DFT results

With HISS, we obtain for vanadium (V, which isn't a vacancy) on Si's site next to a vacancy of C in 4H-SiC (P63mc) (on the hexagonal site of C and the quasi-cubic site of Si, net spin 0 μB at charge -1 and 1 μB at charge -2, in a metastable form at charge -1) (remark: may be a broken-symmetry spin state; such values missed their lab check) a vertical emission energy if radiative (electron capture at charge -1) of 0.55 eV, a vertical photoionization energy (electron release from charge -2) of 1.59 eV, a vertical emission energy if radiative (hole capture at charge -2) of 2.09 eV and a vertical photoionization energy (hole release from charge -1) of 3.13 eV. With transition-state theory on rev-vdW-DF2//r2SCAN+rVV10, we obtain for the reaction N-AlMe2* + NH2 → N-AlMe(NH2)* + Me (ligand's substitution by a radical; following N-H* + AlMe3 → N-AlMe2* + CH4; the grafted Al is bonded to one N and one NH2 of the surface) on AlN(10-10) with NH2 on every surface Al and H on every surface N, one per atom (periodic surface cell, 0.93 nm²) (remark: not checked against measurements) a log10 of the rate of crossing the barrier in s⁻¹ (from the gas at 1 Torr, per free site, 100 °C) of -5.1, a log10 of the rate of crossing the barrier in s⁻¹ (from the gas at 1 Torr, per free site, 200 °C) of -3.5, a log10 of the rate of crossing the barrier in s⁻¹ (from the gas at 1 Torr, per free site, 300 °C) of -2.4, a log10 of the rate of crossing the barrier in s⁻¹ (from the gas at 1 Torr, per free site, 400 °C) of -1.6, a log10 of the rate constant of crossing the barrier in s⁻¹ (from the adsorbed state, 100 °C) of 0.6 and a log10 of the rate constant of crossing the barrier in s⁻¹ (from the adsorbed state, 200 °C) of 3.1. With PBEsol, we obtain for antimony as a solute on the (111) face of cubic copper (Fm-3m) (unreconstructed vicinal (557), A-type steps, 12.4 Å terraces, Sb substituting for a mid-terrace surface Cu atom, one per 7.6 Å of step length) a height above the unrelaxed terrace of 0.51 Å and a shortest Sb-Cu distance of 2.62 Å. With r2SCAN on HSE06 geometries, we obtain for a substitutional Zn dopant in cubic diamond (carbon) (charge 0, spin 1, about C2v symmetry, nucleus: C with 3 C at 1.48 to 1.51 Å and 1 Zn at 1.78 Å, 2.94 Å from the atom with the most spin, mean of 2 alike) (remark: in a test radical the isotropic part was over 25% off the all-electron value) an isotropic ¹³C hyperfine coupling a of 9.49 MHz and an axial ¹³C hyperfine coupling b (A∥ = a + 2b) of 8.11 MHz. Calculations on a single Ru atom adsorbed at the B step edge (triangular microfacet) of Hf(0001) with transition-state theory on PBEsol (remark: the same calculation in r2SCAN+rVV10 missed its lab check on barriers; the adatom is metastable, as it's lower once it enters or rearranges the surface) yield a rate per path of hopping on the terrace (25 °C) of 4.9e+07 s⁻¹, a rate per path of hopping on the terrace (100 °C) of 4.5e+08 s⁻¹, a rate per path of hopping on the terrace (250 °C) of 5.8e+09 s⁻¹ and a rate per path of hopping on the terrace (400 °C) of 2.4e+10 s⁻¹. With PBEsol ΔSCF on HSE06 geometries, we obtain for a Ga atom (bonded to 3 O at 1.88 to 2.10 Å and 1 Zn at 2.46 Å; 1.4 Å from the defect's centre; 2.7 Å into the amorphous InGaZnO4 from the interface) at an O vacancy (charge 0; 3.9 Å into the amorphous InGaZnO4 from the interface) in a stack of amorphous InGaZnO4 with an amorphous Al2O3 overlayer (remark: atoms' shifts narrowly missed their lab check; one small model of the interface; includes a wider rearrangement of the stack) a core-level Ga 2p binding-energy shift (relative to the mean line inside the amorphous InGaZnO4 without the defect) of -0.91 eV, an initial-state part of the Ga 2p shift (relative to the mean line inside the amorphous InGaZnO4 without the defect) of -0.12 eV and a final-state (screening) part of the Ga 2p shift (relative to the mean line inside the amorphous InGaZnO4 without the defect) of -0.79 eV. Calculations on interstitial O2 in an amorphous In–Ga–Zn oxide with atomic ratio In:Ga:Zn = 1:3:6 (averaged over sites lining the voids) with DD-PBE0 (remark: a learned potential made the glass; not checked against measurements; only 4 of 8 sites gave a value; it may sooner change its charge at most sites; a lower hop is often missed; one hop doesn't show how mobile it is; the sites that gave a value needn't be typical) yield a lowest single-hop barrier (charge 0, O2 moves to another place) of 1.95 eV. With r2SCAN, we obtain for F at the Σ3 (112)[1-10] symmetric tilt grain boundary in fcc Al (one solute atom per 0.78 nm²) (remark: not checked against measurements) a free-surface segregation energy from its most stable form, off the lattice sites beside an empty Al site, in bulk Al (negative if bound) (solute at its most stable site on either fracture surface) of -1.99 eV. Calculations on bond cleavage in adsorbed SiHBr3 yielding SiBr3* + H* on the Mo/Si termination of tetragonal MoSi2(110) with RPBE//rev-vdW-DF2 (remark: not checked against measurements) yield a reaction energy (each species adsorbed separately) of -0.11 eV. Calculations on Rh migration by the interstitial mechanism in WC (P-6m2) with r2SCAN (remark: not checked against measurements) yield a migration barrier (within the (001) plane) of 1.25 eV, a upper bound on the migration barrier (in all three dimensions) of 3.69 eV and a solution energy at the highest saddle (against bulk Rh) of 11.93 eV. Calculations on a free-standing (-111) slab of monoclinic (P21/c) ZrO2 with 6 cation layers (with 2 H2O taken up on each face, doped with 2 N for O and 1 O vacancy per 44 Å² cell, dopants in the second cation layer) with r2SCAN+rVV10 (remark: not checked against measurements) yield a solution energy (taking up NH3 and giving off H2O) of 3.212 eV per N. With rev-vdW-DF2, we obtain for the band of the Ga-N stretch of N bonded to two C and Ga (mixed with the skeletal bend at N bonded to two C and Ga; the higher in wavenumber of 2 such; one mode per cell) at the reacting site after the step SiMe3(NMe2) → SiMe3* + NMe2* on adsorbate-free GaAs(110) (supercell cross-section 1.4 nm²) (remark: the product may have lower forms) a harmonic wavenumber of 519 cm-1. Calculations on the ligand transfer F* + Al(CH3)3 → CH3* + AlF(CH3)2, which hands CH3 to a top Hf atom (originally bonded to 6 F; already with 2 CH3 in place of as many F) on (100) facet of HfF4 (1.52 nm^2 surface supercell) with rev-vdW-DF2//r2SCAN+rVV10 (remark: not checked against measurements) yield an adsorption energy before reaction (negative if bound) of -1.07 eV and a reaction energy (from the separated reactants to the separated products, in the surface's lowest form found) of 0.96 eV. With ωB97M-V//ωB97X-D3(BJ), we obtain for the gas-phase ion-pair formation e⁻ + CoCp(NMe3) → CoCp⁻ + NMe3⁺ + e⁻ (remark: not checked against measurements; a structure keeps a stray imaginary mode) a thermochemical threshold energy at 0 K of 8.44 eV. Calculations on N at a subsurface interstitial site of the C54-phase TiSi2(131) surface terminated by both Si and Ti (lattice labelled with a < b < c, θ = 1.4 N atoms nm⁻², preferred site no more than 2.15 Å deep) with r2SCAN+rVV10 on rescaled rev-vdW-DF2 geometries (remark: the same calculation in rev-vdW-DF2 missed its lab check on pure metals) yield an absorption energy (N taken from gaseous NH3 minus 3/2 H2, negative if exothermic) of 0.76 eV and an energy relative to N on the surface of 1.50 eV. Calculations on the cleavage of the Si–O bond in the Hf silicate model cluster SiF3-OHf(OH)3 by aqueous OH⁻ (associative attack at 1 molar etchant, with 3 more water molecules included explicitly) with ωB97M-V/SMD//B3LYP-D4 (remark: this method missed its lab check; includes the metal's uptake of water; the metal may hold too few waters; forms with a further bridge, which can be much lower, were left out) yield an electronic energy of the reactant complex relative to the separated reactants of -175.4 kJ/mol, an electronic energy of the first transition state relative to the separated reactants (Si-O forms and H transfer) of -160.3 kJ/mol, an electronic energy of the first intermediate relative to the separated reactants (adduct) of -198.7 kJ/mol, an electronic energy of the second transition state relative to the separated reactants (2 H transfers) of -147.0 kJ/mol, an electronic energy of the second intermediate relative to the separated reactants (adduct) of -182.9 kJ/mol and an electronic energy of the third transition state relative to the separated reactants (Si-O forms and H transfer) of -156.0 kJ/mol. With r2SCAN, we obtain for vacancy-mediated migration of Ir in cubic zirconium nitride (Fm-3m) (on the N sublattice, in a pair with one N vacancy) (remark: not checked against measurements; activation energies built on it missed their lab check) a migration barrier (in all three dimensions) of 3.37 eV and a top of the highest hop in which the guest moves (above the lowest guest-vacancy pair) of 2.63 eV. Calculations on the complex formed by Zn incorporated on the Al sublattice and Zn incorporated on the Al sublattice in sapphire (alumina) (most stable geometry for each charge state) with DD-r2SCAN (remark: the supercell may bias an open shell's anisotropy; not checked against measurements) yield a slope of the formation energy with tensile biaxial strain in the (001) plane (charge 0) of -306 meV/%, a slope of the formation energy with tensile strain under uniaxial stress along [100] (charge 0, minimum over orientations) of -128 meV/% and a slope of the formation energy with tensile strain under uniaxial stress along [100] (charge 0, maximum over orientations) of -71 meV/%. Calculations on Au incorporated on the Ga sublattice in β-gallium oxide (charge -1, spin 1/2, on the Ga site with 6 O at a mean 2.00 Å, about C1 symmetry, nucleus: O with 2 Ga at 1.81 to 1.91 Å and 1 Au at 2.15 Å, 2.15 Å from the atom with the most spin) with r2SCAN on HSE06 geometries (remark: in a test radical the isotropic part was over 25% off the all-electron value) yield an isotropic ¹⁷O hyperfine coupling a of -73.1 MHz and an axial ¹⁷O hyperfine coupling b (A∥ = a + 2b) of -22.0 MHz. Calculations on a Zn atom (bonded to 4 O; 2.73 Å from the defect) at an O vacancy holding one H (charge +1; as H on metal; the missing O was bonded to 2 Ga; nearest metals Ga at 1.8 Å, Ga at 2.4 Å, Zn at 2.7 Å, Ga at 2.9 Å and Zn at 3.0 Å) in amorphous phase of In-Ga-Zn-O with 1:4:1 cation stoichiometry with HSE06 on r2SCAN geometries (remark: such values missed their lab check; a learned potential made the glass) yield a quadrupole coupling C_Q of ⁶⁷Zn of -23.5 MHz. Calculations on NH3 binding to [Sn(H2O)5]²⁺ in water (giving [Sn(NH3)(H2O)4]²⁺ + H2O) with LC-ωPBE-D3(BJ)/SMD//B3LYP-D4 with no outer waters (remark: the same calculation in ωB97M-V/SMD missed its lab check; the method's mean absolute error on like measurements is 10.4 log units) yield a log10 of the binding constant at 25 °C of 7.0. With r2SCAN+rVV10, we obtain for Si(OEt)4 adsorbed on W(110), with half a layer of O in threefold hollows (2×1) (molecular adsorbate, areal density 0.88 nm⁻²) a net Bader charge on the adsorbate of 0.03 e and a work function change on adsorption of -1.08 eV. Calculations on the complex formed by a C interstitial and a F interstitial in silicon (total spin moment of 1 μB in the 0 charge state and 0 μB in the -1 charge state) with DD-r2SCAN (remark: from an extrapolated curve; such barriers missed their lab check, and real ones can be far lower) yield a classical capture barrier from the configuration-coordinate curves (hole capture at charge -1) of 1.51 eV. With r2SCAN+rVV10, we obtain for the etch step *HfBr2 + HBr(g) → *HfBr2-Br + H (on 1 O), where Br is shared with Hf (HBr splitting its H-Br bond; once the site has reacted with 2 HBr) on clean (001) facet of m-HfO2 (1.06 nm^2 surface supercell) (remark: the surface is metastable, as it has a lower form) a zero-point correction to the activation barrier (from the adsorbed state) of -0.03 eV, a zero-point correction to the transition-state energy (relative to the separated reactants) of 0.01 eV and a zero-point correction to the adsorption energy before reaction of 0.04 eV. With transition-state theory with Eckart tunneling on r2SCAN-D4//ωB97X-D3(BJ), we obtain for the homogeneous gas reaction in which HfF4 and SiH2I2 swap ligands to yield HfF3I and SiH2FI (remark: not checked against measurements) a log10 of the rate constant in cm³ molecule⁻¹ s⁻¹ (100 °C, high-pressure limit) of -19.3, a log10 of the rate constant in cm³ molecule⁻¹ s⁻¹ (200 °C, high-pressure limit) of -18.3, a log10 of the rate constant in cm³ molecule⁻¹ s⁻¹ (300 °C, high-pressure limit) of -17.6 and a log10 of the rate constant in cm³ molecule⁻¹ s⁻¹ (400 °C, high-pressure limit) of -17.1. With rev-vdW-DF2, we obtain for additional Cl atom adsorbed on the Si-terminated (110) surface of Mo3Si carrying 4.4 preadsorbed Cl per nm² (cell cross-section 1.35 nm^2) a net Bader charge on the adsorbate of -0.53 e, a work function change on adsorption of 0.12 eV and a highest harmonic wavenumber of the adsorbate of 274 cm-1. With HISS, we obtain for vacant O site near the junction of HfO2 with the (001) surface of Ge (1.2 Å into the amorphous HfO2 from interface 1, the upper (001) face of Ge against HfO2, at a site bonded to 1 Ge + 1 Hf) (remark: one site in one model; one charge is only metastable; includes a wider rearrangement of the stack; the defect moves or rebonds away from this site; not converged with the cell's size; a lower structure may be missing; the same calculation in HSE06 missed its lab check) a transition level above valence band of Ge (+2/+1) of 3.37 eV and a transition level above valence band of Ge (+2/0) of 1.96 eV. Calculations on a periodically ordered alloy containing 1 Be_Ru per 16 Ru lattice sites in ruthenium (P63/mmc) (Ru15Be (P-6m2), uncharged cell, stretched in the [0001] direction with all other strains free to relax) with r2SCAN (remark: run without spin, though a magnetic state lies lower at the highest stress) yield a strain energy (at 15% tensile strain) of 294.5 meV/atom and a strain energy (at 17.5% tensile strain) of 357.2 meV/atom. Calculations on an F atom (in F2S; bonded to S; one of 2 alike) of reacted SF4 (split into F2OS (with O from the slab, on Ir) and 2 × F (on Ir)) on p(2×2)-O/Ir(111) (0.25 ML, fcc hollow) (at a coverage of 0.98/nm²) with r2SCAN ΔSCF on r2SCAN+rVV10 geometries (remark: not checked against measurements; other products may be lower) yield a core-level F 1s binding-energy shift (relative to F bonded to S in gaseous SF4, a mean over 4 such atoms, after adding the adsorbate-free surface's work function) of -2.33 eV, an initial-state part of the F 1s shift (relative to F bonded to S in gaseous SF4, a mean over 4 such atoms, after adding the adsorbate-free surface's work function) of 0.47 eV and a final-state (screening) part of the F 1s shift (relative to F bonded to S in gaseous SF4, a mean over 4 such atoms, after adding the adsorbate-free surface's work function) of -2.80 eV. With r2SCAN+rVV10, we obtain for structurally rearranged NH2- and NH-functionalized amorphous Si3N4 that has adsorbed 1.7 HF molecules per square nanometer (1.16 nm^2 surface supercell) (remark: a rebuilt layer, which a real surface needn't reach; one patch of a glass that a learned potential made; the starting surface has a lower form) a mean Bader charge before the modification (surface N bonded to 1 H of the added atoms) of -2.18 e and a mean Bader charge after the modification (surface N bonded to 1 H of the added atoms) of -1.84 e. With RPBE//r2SCAN+rVV10, we obtain for the etch step (*O)2SiF2 + CF3(g) → (*O)SiF2(CF3) + *O• (CF3• breaking the Si-O back bond, from the Si side; once the site has reacted with 1 HF) on a-SiO2 surface, F surface density 4.1 nm⁻² (Si site with initial d(Si–F) = 1.56, 1.57 Å and d(Si–O) = 1.60, 1.60 Å, 1.45 nm² supercell) (remark: r2SCAN+rVV10 missed its lab check on barriers; one patch of a glass that a learned potential made; one site of one small amorphous model; semilocal DFT tends to lower or remove radicals' barriers; the surface is metastable, as it has a lower form) an activation barrier (from the adsorbed state) of 2.49 eV, a transition-state energy (relative to the separated reactants) of 2.70 eV, a reverse barrier of 0.26 eV and an overall barrier (largest rise from any state to a later one) of 2.70 eV. Calculations on the reaction Hf(NH2)CpCl2* → Hf(HCl)Cp(NH)Cl* on Hf/N-terminated HfN(100) with harmonic transition-state theory on RPBE//rev-vdW-DF2 (remark: probably too high; no saddle, and the path may rise further) yield a log10 of the forward rate constant in s⁻¹ (200 °C) of -14.4, a log10 of the forward rate constant in s⁻¹ (300 °C) of -9.4, a log10 of the forward rate constant in s⁻¹ (400 °C) of -5.8 and a log10 of the backward rate constant in s⁻¹ (300 °C) of 13.1.